First-principles data

Formula	Symmetry	System	Functional	Remark	Result
Ag3SbTe3	R3c	-	r²SCAN	without LO-TO splitting	highest optical phonon frequency at Γ 168 cm-1
Ca3AlO	Pm-3m	+1% [110] uniaxial strain	MACE-MPA-0 (machine-learned potential)	-	strain energy 0.550 meV atom⁻¹; applied uniaxial stress (σ > 0 for tension) 0.763 GPa